Computed values

According to HISS, ScCu2Si(001) surface (space group Cmcm, no. 63) (6.3 Å film) has a work function of 3.6 eV.
According to r²SCAN+SOC, Ta3AsP2(11-20) surface (space group P-6m2, no. 187) (5.0 Å film) has a work function of 4.5 eV.
According to HSE12s, the (100) surface of RhPt2B (space group Pmmn) (5.6 Å film) (remark: doubtful: the cells may differ in a second way, such as a distortion that only some of them made, so their differences needn't come from the stated change) has a work function of 5.3 eV.
According to vdW-DF-cx, Pd8Zn2Sb(110) surface (space group C2/m, no. 12) (11.6 Å film) has a work function of 4.6 eV.
According to DFT-PBEsol, SrZn2Al2(100) surface (space group I4/mmm, no. 139) (6.3 Å film) has a work function of 3.6 eV.
According to r²SCAN+rVV10, the (110) surface of InSb-IV (space group Cmcm) (13.0 Å film) has a work function of 4.6 eV. Experiment gives InSb (F-43m) a work function of 4.75 eV (single crystal, (110) face, n-type).
According to DFT-PBEsol, SrMg2Sn2(100) surface (space group P4/nmm, no. 129) (4.7 Å film) has a work function of 3.4 eV.
At the DFT-HSE06 level, Sc2NbZn(110) surface (space group P4/mmm, no. 123) (4.3 Å film) shows a work function of 3.7 eV.
According to DFT-PBEsol, MgAgSn(110) surface (space group F-43m, no. 216) (9.1 Å film) has a work function of 4.3 eV.
At the DFT-HSE06 level, YPdGe2(001) surface (space group Cmcm, no. 63) (6.4 Å film) shows a work function of 4.1 eV.
At the DFT-r2SCAN level, orthorhombic RuB2(100) surface (14.3 Å film) shows a work function of 5.0 eV.
According to vdW-DF-C09, Mg3La(0001) surface (space group P63/mmc, no. 194) (10.5 Å film) has a work function of 2.6 eV.
At the DFT-r2SCAN level, the (100) surface of WCo3 (space group Pmmn) (6.1 Å film) shows a work function of 4.9 eV.
According to DFT-r2SCAN, the (100) surface of ReCr2O6 (space group P42/mnm) (6.7 Å film) has a work function of 5.7 eV.
At the DFT-HSE06 level, the (11-20) surface of SrAuAg (space group P-6m2) (4.7 Å film) shows a work function of 3.8 eV.
At the DFT-PBEsol level, the (001) surface of MnNi5Zn6 (space group Immm) (11.3 Å film) shows a work function of 4.5 eV.
According to rVV10, an atomically thin sheet of GaSF (space group R3m, no. 160) (4 layers) (remark: doubtful) has a work function of 3.4 eV.
According to DFT-PBEsol, Mg3Zn2Sn(110) surface (space group P4/mmm, no. 123) (11.7 Å film) has a work function of 4.0 eV.
According to SCAN+rVV10, the (110) surface of Mg2Rh3In (space group P4/mmm) (6.6 Å film) has a work function of 4.5 eV.
At the DFT-PBEsol level, MgCuSb(10-10) surface (space group P63mc, no. 186) (3.7 Å film) shows a work function of 4.4 eV.
At the DFT-r2SCAN level, the (100) surface of SrPtAuAl5 (space group Imm2) (10.3 Å film) shows a work function of 4.1 eV.
At the DFT-r2SCAN level, a (100) film of Hf2In5 (about 10 Å thick) shows a work function of 3.8 eV.
At the vdW-DF-cx level, the (110) surface of Ca3AgIn2 (space group P4/mmm) (13.1 Å film) shows a work function of 3.3 eV.
According to DFT (LDA), the (100) surface of YGe (space group Pnma) (7.9 Å film) has a work function of 2.8 eV.